Within r²SCAN+rVV10, the (12-2) surface of Na3MgTaO5 [P-1] is found to have a surface energy of 1.16 J m⁻². Within r²SCAN+D4, AgBiLi2(201) surface [Pnma] is found to have a surface energy of 0.54 J m⁻². Au16Cs15(001) surface [Pmm2] was studied in r²SCAN, where its surface energy equals 0.11 J m⁻². Within r²SCAN+U, GaNbO6Ru [P-1] is found to have a net magnetic moment μ of 0.00 μ_B/atom. CoNi2Si3V3 [Pnma] was studied in r²SCAN, where its net magnetic moment μ equals 0.00 μ_B/atom. Within r²SCAN+D4, I4O3Ta2 [C2/m] is found to have a net magnetic moment μ of 0.00 μ_B/atom. Within r²SCAN, Co4Pt3Sb [R-3m] is found to have a net magnetic moment μ of 0.00 μ_B/atom. Within r²SCAN, Ag3Cu4O8 [C2/m] is found to have an average volume per atom of 12.0 Å^3/atom. Cr2Se5Sn [Pca2_1] was studied in r²SCAN+rVV10, where its average volume per atom equals 22.3 Å^3/atom. Within GGA-PBEsol, Ti2CrAl5 [P4/mmm] is found to have a formation enthalpy of -0.34 eV per atom. Cu2SiO4 [P42/mcm] was studied in r²SCAN+U, where its elastic shear modulus equals 37 GPa and its Young's modulus E equals 100 GPa. ordered Ge0.75Si0.25 [Pmma] was studied in r²SCAN, where its average volume per atom equals 22.1 Å^3/atom. Ag2RhSe5Si [P2_1/m] was studied in r²SCAN+rVV10, where its average volume per atom equals 22.7 Å^3/atom. CoMgTe3 [P2_1] was studied in r²SCAN+rVV10, where its formation enthalpy equals -0.43 eV per atom. LaOPPt [P4/nmm] was studied in r²SCAN+rVV10, where its net magnetic moment μ equals 0.00 μ_B/atom. Y2Fe3RhGe4 [P-4m2] was studied in r²SCAN, where its elastic shear modulus equals 47 GPa and its Young's modulus E equals 125 GPa.